First-principles data

According to r2SCAN+rVV10, polar orthorhombic (Pca21) Hf0.5Zr0.5O2 with Al on 6.25% of the cation sites and compensating vacancies on 1.56% of the O sites ((001) film at 0% biaxial strain, one quasi-random Hf15Zr15Al2O63 cell, uniform polarization reversal through the tetragonal structure) (remark: the tetragonal structure is distorted) has an average anion displacement relative to the cations of 0.465 angstrom and a Z* of an anion averaged over its travel of -1.96 e.
At the r2SCAN+rVV10 level, Ti-alloyed polar Pca2₁ ZrO₂ with Ti on 6.25% of cation sites ((001) thin film, in-plane biaxial strain -3%, one Zr₃₀Ti₂O₆₄ quasirandom supercell, homogeneous ferroelectric switching along the polar/spacer layer-exchange path) shows an average anion displacement relative to the cations of 0.633 angstrom and a Z* of an anion averaged over its travel of -2.08 e.
According to r2SCAN+rVV10, ZrO₂:Mg (Pca2₁, 3.12% cation-site substitution, 1.56% of O sites vacant for charge balance) ((001) film, +1% biaxial strain, Zr₃₁MgO₆₃ SQS cell, homogeneous polarization switching via the tetragonal phase) has an average anion displacement relative to the cations of 0.518 angstrom and a Z* of an anion averaged over its travel of -1.93 e.
According to r2SCAN+rVV10, polar orthorhombic (Pca21) ZrO2 with Y on 6.25% of the cation sites and compensating vacancies on 1.56% of the O sites ((001) film at +2% biaxial strain, one quasi-random Zr30Y2O63 cell, uniform polarization reversal with the polar and spacer layers swapping roles) has an average anion displacement relative to the cations of 0.480 angstrom and a Z* of an anion averaged over its travel of -1.88 e.
At the r2SCAN+rVV10 level, polar orthorhombic (Pca21) Hf₀.₅Zr₀.₅O₂ (zero stress, single Hf₁₆Zr₁₆O₆₄ SQS, homogeneous polarization switching via the tetragonal phase) shows an average anion displacement relative to the cations of 0.574 angstrom and a Z* of an anion averaged over its travel of -1.96 e.
At the r2SCAN+rVV10 level, wurtzite-structure GaN containing 4.17 at.% calcium and 4.17 at.% titanium relative to total cations (fully relaxed, one Ga₄₄Ca₂Ti₂N₄₈ SQS, uniform switching through the layered hexagonal (P6_3/mmc) structure) shows an average anion displacement relative to the cations of 1.270 angstrom and a Z* of an anion averaged over its travel of -2.98 e.
At the r2SCAN+rVV10 level, polar orthorhombic (Pca21) ZrO2 with Ca on 3.12% of the cation sites and compensating vacancies on 1.56% of the O sites ((111) film at +3% biaxial strain, one quasi-random Zr31CaO63 cell, uniform polarization reversal with oxygen crossing the cation planes, through Pbcm) shows an average anion displacement relative to the cations of 0.880 angstrom and a Z* of an anion averaged over its travel of -2.01 e.
According to r2SCAN+rVV10, the ferroelectric orthorhombic phase of HfO₂ with 25% Zr on cation sites, the dopants filling neighbouring cation layers perpendicular to [100] one after another (homogeneous switching via polar/spacer layer exchange, stress-free Hf₂₄Zr₈O₆₄ cell) has an average anion displacement relative to the cations of 0.574 angstrom and a Z* of an anion averaged over its travel of -1.95 e.
According to r2SCAN+rVV10, ZrO₂:Sc (Pca2₁, 6.25% cation-site substitution, 1.56% of O sites vacant for charge balance) ((111) film, +1% biaxial strain, Zr₃₀Sc₂O₆₃ SQS cell, homogeneous polarization switching via the tetragonal phase) has an average anion displacement relative to the cations of 0.520 angstrom and a Z* of an anion averaged over its travel of -1.97 e.
At the r2SCAN+rVV10 level, wurtzite GaN with Dy on 25% of the cation sites (stress-free, one quasi-random Ga36Dy12N48 cell, uniform polarization reversal through the layered hexagonal structure) shows an average anion displacement relative to the cations of 1.211 angstrom and a Z* of an anion averaged over its travel of -3.00 e.
At the r2SCAN+rVV10 level, Te-alloyed polar Pca2₁ Hf₀.₅Zr₀.₅O₂ with Te on 12.5% of cation sites (σ = 0, one Hf₁₄Zr₁₄Te₄O₆₄ SQS supercell, coherent polarization reversal with polar/spacer layer exchange) shows an average anion displacement relative to the cations of 0.532 angstrom and a Z* of an anion averaged over its travel of -1.77 e.
At the r2SCAN+rVV10 level, wurtzite-structure GaN containing 8.33 at.% zinc and 4.17 at.% niobium relative to total cations (fully relaxed, one Ga₄₂Zn₄Nb₂N₄₈ SQS, uniform switching through the layered hexagonal (P6_3/mmc) structure) shows an average anion displacement relative to the cations of 1.277 angstrom and a Z* of an anion averaged over its travel of -2.96 e.
At the r2SCAN+rVV10 level, ZrO₂:Sr (Pca2₁, 3.12% cation-site substitution, 1.56% of O sites vacant for charge balance) (Zr₃₁SrO₆₃ SQS (one configuration), (001) film strained biaxially by +1%, collective polarization reversal, anions crossing the cation planes, Pbcm-mediated) shows an average anion displacement relative to the cations of 0.708 angstrom and a Z* of an anion averaged over its travel of -2.04 e.
At the r2SCAN+rVV10 level, Pca2₁ Hf₀.₅Zr₀.₅O₂ with 3.12% Ta on cation sites and 1.56% N on anion sites (zero stress, single Zr₁₆Hf₁₅TaO₆₃N SQS, homogeneous polarization switching via the tetragonal phase) shows an average anion displacement relative to the cations of 0.570 angstrom and a Z* of an anion averaged over its travel of -1.96 e.
At the r2SCAN+rVV10 level, cation-codoped polar orthorhombic HfO₂ containing Lu (12.5% of cation sites) and Nb (12.5% of cation sites) (zero stress, single Hf₂₄Lu₄Nb₄O₆₄ SQS, homogeneous polarization switching via the tetragonal phase) shows an average anion displacement relative to the cations of 0.576 angstrom and a Z* of an anion averaged over its travel of -1.97 e.
According to r2SCAN+rVV10, HfO₂:Al (Pca2₁, 6.25% cation-site substitution, 1.56% of O sites vacant for charge balance) ((111) thin film, in-plane biaxial strain +2%, one Hf₃₀Al₂O₆₃ quasirandom supercell, homogeneous ferroelectric switching along the polar/spacer layer-exchange path) has an average anion displacement relative to the cations of 0.408 angstrom and a Z* of an anion averaged over its travel of -1.92 e.
According to r2SCAN+rVV10, cation-codoped polar orthorhombic ZrO₂ containing Gd (12.5% of cation sites) and Nb (12.5% of cation sites) (σ = 0, one Zr₂₄Gd₄Nb₄O₆₄ SQS supercell, coherent polarization reversal with polar/spacer layer exchange) has an average anion displacement relative to the cations of 0.560 angstrom and a Z* of an anion averaged over its travel of -1.98 e.
According to r2SCAN+rVV10, polar orthorhombic (Pca21) Hf0.5Zr0.5O2 with Y on 3.12% of the cation sites and Ta on 3.12% of the cation sites (stress-free, one quasi-random Hf15Zr15YTaO64 cell, uniform polarization reversal with oxygen crossing the cation planes, through Pbcm) has an average anion displacement relative to the cations of 0.695 angstrom and a Z* of an anion averaged over its travel of -2.03 e.
At the r2SCAN+rVV10 level, wurtzite-structure AlN containing 8.33 at.% zinc and 8.33 at.% silicon relative to total cations (biaxially strained (-1%) (0001) film, single Al₄₀Zn₄Si₄N₄₈ SQS, coherent polarization reversal through the layered hexagonal phase) shows an average anion displacement relative to the cations of 1.224 angstrom and a Z* of an anion averaged over its travel of -2.95 e.
At the r2SCAN+rVV10 level, charge-compensated Y/Gd co-doped polar orthorhombic Hf₀.₅Zr₀.₅O₂ (Pca2_1) with Y on 6.25% and Gd on 6.25% of cation sites and vacancies on 3.12% of O sites (stress-free, single Hf₁₄Zr₁₄Y₂Gd₂O₆₂ special quasirandom structure, collective polarization reversal through the Pbcm intermediate with oxygen crossing the cation planes) shows an average anion displacement relative to the cations of 0.770 angstrom and a Z* of an anion averaged over its travel of -2.01 e.
At the r2SCAN+rVV10 level, cation-codoped polar orthorhombic Hf₀.₅Zr₀.₅O₂ containing Lu (3.12% of cation sites) and Ta (3.12% of cation sites) (zero stress, single Hf₁₅Zr₁₅LuTaO₆₄ SQS, homogeneous polarization switching via the tetragonal phase) shows an average anion displacement relative to the cations of 0.573 angstrom and a Z* of an anion averaged over its travel of -1.96 e.
According to r2SCAN+rVV10, ZrO₂:Ba (Pca2₁, 3.12% cation-site substitution, 1.56% of O sites vacant for charge balance) ((111) thin film, in-plane biaxial strain +3%, one Zr₃₁BaO₆₃ quasirandom supercell, homogeneous ferroelectric switching along the polar/spacer layer-exchange path) has an average anion displacement relative to the cations of 0.454 angstrom and a Z* of an anion averaged over its travel of -1.95 e.
At the r2SCAN+rVV10 level, wurtzite-structure GaN containing 12.5 at.% magnesium and 12.5 at.% titanium relative to total cations (fully relaxed, one Ga₃₆Mg₆Ti₆N₄₈ SQS, uniform switching through the layered hexagonal (P6_3/mmc) structure) shows an average anion displacement relative to the cations of 1.240 angstrom and a Z* of an anion averaged over its travel of -3.01 e.
According to r2SCAN+rVV10, wurtzite-structure AlN containing 12.5 at.% beryllium and 12.5 at.% silicon relative to total cations (fully relaxed, one Al₃₆Be₆Si₆N₄₈ SQS, uniform switching through the layered hexagonal (P6_3/mmc) structure) has an average anion displacement relative to the cations of 1.162 angstrom and a Z* of an anion averaged over its travel of -2.98 e.
According to r2SCAN+rVV10, ZrO₂:Sc (Pca2₁, 6.25% cation-site substitution, 1.56% of O sites vacant for charge balance) (σ = 0, one Zr₃₀Sc₂O₆₃ SQS supercell, coherent polarization reversal with polar/spacer layer exchange) has an average anion displacement relative to the cations of 0.537 angstrom and a Z* of an anion averaged over its travel of -1.97 e.
According to r2SCAN+rVV10, polar orthorhombic (Pca21) HfO2 with Al on 6.25% of the cation sites, Si on 3.12% of the cation sites and compensating vacancies on 1.56% of the O sites (stress-free, one quasi-random Hf29Al2SiO63 cell, uniform polarization reversal with oxygen crossing the cation planes, through Pbcm) has an average anion displacement relative to the cations of 0.827 angstrom and a Z* of an anion averaged over its travel of -2.03 e.
At the r2SCAN+rVV10 level, Pca2₁ Hf₀.₅Zr₀.₅O₂ with 3.12% Gd on cation sites and 1.56% F on anion sites (σ = 0, one Zr₁₆Hf₁₅GdO₆₃F SQS supercell, coherent polarization reversal with polar/spacer layer exchange) shows an average anion displacement relative to the cations of 0.569 angstrom and a Z* of an anion averaged over its travel of -1.94 e.
According to r2SCAN+rVV10, polar orthorhombic (Pca21) ZrO₂ ((001) film at -3% in-plane biaxial strain, single-domain switching, cross-plane oxygen motion through Pbcm) has an average anion displacement relative to the cations of 0.668 angstrom and a Z* of an anion averaged over its travel of -1.93 e.
At the r2SCAN+rVV10 level, cation-codoped polar orthorhombic HfO₂ containing Y (12.5% of cation sites) and Nb (12.5% of cation sites) (zero stress, single Hf₂₄Y₄Nb₄O₆₄ SQS, homogeneous polarization switching via the tetragonal phase) shows an average anion displacement relative to the cations of 0.569 angstrom and a Z* of an anion averaged over its travel of -1.97 e.
According to r2SCAN+rVV10, polar orthorhombic (Pca21) ZrO2 with Y on 12.5% of the cation sites, Ti on 6.25% of the cation sites and compensating vacancies on 3.12% of the O sites (stress-free, one quasi-random Zr26Y4Ti2O62 cell, uniform polarization reversal with oxygen crossing the cation planes, through Pbcm) (remark: the polar phase is strongly distorted) has an average anion displacement relative to the cations of 0.779 angstrom and a Z* of an anion averaged over its travel of -1.99 e.
According to r2SCAN+rVV10, Sn-doped polar orthorhombic (Pca2_1) ZrO₂ with Sn on 6.25% of the cation sites and uncompensated vacancies on 1.56% of the O sites (zero stress, single Zr₃₀Sn₂O₆₃ SQS, homogeneous polarization switching via the tetragonal phase) has an average anion displacement relative to the cations of 0.514 angstrom and a Z* of an anion averaged over its travel of -2.00 e.
According to r2SCAN+rVV10, wurtzite Al0.83Sc0.17N with In on 2.08% of the cation sites (stress-free, one quasi-random Al39Sc8InN48 cell, uniform polarization reversal through the layered hexagonal structure) has an average anion displacement relative to the cations of 1.148 angstrom and a Z* of an anion averaged over its travel of -2.98 e.